Simulation summary

mBEEF run on InMnVF6 (P312) finished: energy of formation = -2.8 eV per atom
WC run on BaFePtO6 (P-31c), FM ordering (remark: doubtful: it includes the strain energy of another functional's geometry) finished: energy of formation = -1.3 eV per atom